DFT results

Q: What does HSE06 give for BiSbSe3 in P21/m, #11?
A: The calculated bandgap is 0.75 eV.

Q: What does r2SCAN give for K2ReCl2F4 in R-3, #148?
A: The formation energy per atom is -2.34 eV per atom.